DFT results

## SnKCsI4 (I4mm, #107)
r²SCAN+rVV10 results
mean electron effective mass: 0.22 m_e

## InPtLiO4 (Imma, #74)
DFT (r2SCAN) results
mean electron effective mass: 0.66 m_e

## RuCsH2Cl8 (C2/m, #12)
r²SCAN+rVV10 results
mean electron effective mass: 3.80 m_e

## AlPdNaF6 (P-31c, #163)
DFT (r2SCAN) results
mean electron effective mass: 31.00 m_e